DFT results

1. amorphous InGaZnO4 of low density (5.24 g/cm³), In atom (bonded to 5 O; 3.59 Å from the defect) at an O vacancy holding two H (charge 0; as two H on metals; the missing O was bonded to 2 In and 2 Zn; nearest metals Zn at 2.1 Å, In at 2.2 Å, Zn at 2.6 Å, In at 3.2 Å and Ga at 3.4 Å): r2SCAN (remark: such values missed their lab check, which had only other elements; a learned potential made the glass; includes a lasting rearrangement of the glass) ¹¹⁵In NMR quadrupolar coupling parameter C_Q -200 MHz, ηQ 0.77